compound  case  functional  remark  core-level Ta 4f7/2 binding-energy shift (relative to the substrate's own line) [eV]
bare θ-TaN(0001), ending in Ta  surface Ta atom (bonded to 3 N, and to Cl of the adsorbate; level with the adsorbate-free surface's top heavy atom; one of 6 alike) beside reacted MoCl5 (split into Cl2Mo (on Ta) and 3 × Cl (on Ta)), coverage 1.12 per nm²  RPBE ΔSCF on r²SCAN+rVV10 geometries  its lab check passed, but had no case like this; the surface is metastable, as it has a lower form; other products may be lower  -0.49